Crystal & Symmetry & Case & Functional & Result & expt. \\
\hline
rutile tin(IV) oxide & - & - & r2SCAN & density 6.90 g/cm³; energy above competing phases -514 meV/atom; cohesive energy 4.85 eV/atom & density 6.99 g/cm³ (cassiterite, pure material), cohesive energy 4.77 eV per atom (tetragonal, atomization enthalpy at 298 K, thermochemical cycle) \\
CaHf$_2$N$_3$ & #194 & - & r2SCAN+rVV10 & formation energy -1.8 eV/atom & - \\
Mn$_4$FeCo$_3$ & #71 & - & r2SCAN & mean energy of a set of vacancies 1.89 eV & - \\
3R-AgRhO$_2$ & - & - & an optimally tuned hybrid (PBE-based) & tuned share of exact exchange at short range 14.6 %; spread of the Wannier function that it's tuned on 1.02 Å² & - \\
CsPt2Al2 & R-3m & (0001) surface & r2SCAN+rVV10 & surface energy 0.3 J/m2 & - \\
HfSn$_2$GeO$_8$ & #121 & - & r2SCAN & density 7.84 g/cm³; energy above competing phases 81 meV/atom; cohesive energy 5.56 eV/atom & - \\
Ce$_2$Gd$_4$NiO$_{12}$ & #2 & - & r2SCAN & formation energy -3.2 eV/atom & - \\
ZnBeTe$_2$ & #122 & - & r2SCAN & volume 25 Å³/atom & - \\